| compound | space group | case | theory | carbon-13 contact hyperfine coupling [MHz] | ¹³C anisotropic hyperfine parameter b (A∥ = a + 2b) [MHz] | net unpaired spin inside the atomic Voronoi polyhedron [electrons] |
|---|---|---|---|---|---|---|
| 4H-SiC | #186 | interstitial Ti (Ti_i), 4H polytype, charge +2, spin 1, about C3v symmetry, nucleus: C with 4 Si at 1.87 to 2.05 Å and 1 Ti at 2.09 Å, 2.09 Å from the atom with the most spin, mean of 3 alike | DD-PBE0 on HSE06 geometries | -2.43 | -1.46 | 0.096 |
| C | #227 | C interstitial (C_i), charge -1, spin 1/2, about C2v symmetry, nucleus: C with 4 C at 1.49 to 1.56 Å, 2.21 Å from the atom with the most spin, mean of 4 alike | DD-PBE0 on HSE06 geometries | 38.9 | 3.19 | 0.029 |